Simulation summary

Compound & Symmetry & System & Theory & Calculated bandgap energy [eV] & measured \\
\hline
Bi6Se2S4Te3 & Cm & - & GAM & 1.28 & - \\
In2Al(001) slab & C2/c & 8.9 Å film & HSE06 & 0.00 & - \\
Ti2NbMoC4 & R-3m & - & HSE06 & 0.00 & - \\
InAl3P2As2(010) slab & Cm & 4.0 Å film & LDA & 2.01 & - \\
GaAl2As3(10-10) slab & P6_3mc & 3.5 Å film & HSEsol & 2.93 & - \\
NiAs-type BaO & P63/mmc & (11-20) surface, 7.5 Å film & SCAN+rVV10 & 1.33 & bulk BaO (rocksalt, Fm-3m): band gap = 4.0 eV \\
Ir4CuAl2Ga & Fmm2 & - & r²SCAN-L & 0.00 & - \\
NbRuGe & P-6m2 & (11-20) surface, 8.5 Å film & PBEsol & 0.00 & - \\
Bi2Sb4Se3Te6 & Cm & - & r²SCAN+D3(BJ)-ATM & 0.30 & - \\
La6ZnGa5 & Immm & - & HSE06 & 0.00 & - \\
Ti4NbRu5(110) slab & P4/mmm & 4.3 Å film & HSE06 & 0.00 & - \\
CoAl5(10-10) slab & P-3m1 & 12.1 Å film & HISS & 0.00 & - \\
Hf2Au3 & I4/mmm & - & HSE06 & 0.00 & - \\
monoclinic LaTaO4(001) slab & - & 11.5 Å film & HSE06 & 5.42 & - \\
YMoN3 & P21/m & - & HISS+SOC & 2.79 & - \\
Cu2HgGeS2Te2 & Fmm2 & (110) surface, 5.8 Å film & HSE06 & 1.22 & - \\
RuRhAlSi(110) slab & F-43m & 10.4 Å film & HSE06 & 0.00 & - \\
BaZrF6 & Cmme & (110) surface, 9.5 Å film & HSE06 & 8.61 & - \\
TaSiGe2 & P-4m2 & - & HSE12s & 0.00 & - \\
NaRhSe2 & R-3m & - & PBEsol+DMFT & 1.02 & - \\
PbO & Pnma & sheet, 1 layer & LAK & 2.90 & bulk PbO (phase not stated): band gap = 2.8 eV \\
Hf2Pd2Au & - & slab model of the (001) surface, about 10 Å thick (on the ordered crystal's own axes), with Ag for the outermost Au & HISS & 0.00 & - \\
ScIn2AlN4 & R3m & - & sX-LDA & 2.42 & - \\
TaPdZn2 & P4/mmm & (110) surface, 4.1 Å film & MS-PBEl & 0.00 & - \\
Ru2PtGa3 & Cmmm & - & EV93 & 0.00 & - \\
YBiO4(001) slab & P2/c & 8.2 Å film & HSE06 & 2.86 & - \\
HfZrSn2S8 & C2/m & - & HSE06@PBE & 1.18 & - \\
Tl2O2ClBr & Pmm2 & - & HSE06+D3 & 1.81 & - \\
Pb3CdS4(100) slab & Imm2 & 4.1 Å film & optB88-vdW & 2.13 & - \\
InAl3GaSb5 & Cm & - & r²SCAN+D4 & 1.00 & - \\
Y2AuCuSi2(11-20) slab & P-6m2 & 4.2 Å film & r2SCAN & 0.38 & - \\
ordered Hf1.5Zr0.5Co(110) slab & Pmc2_1 & 3.8 Å film & HSE06 & 0.00 & - \\